formula & system & functional & remark & Ni impurity moment [μB] \\
\hline
fcc Rh Σ3(112)[1-10] symmetric tilt GB with Ni solute & substituting for Rh, 1.41 solute atoms per nm² & DFT (r2SCAN) & the functionals differ on the solute's moment & 0.65 \\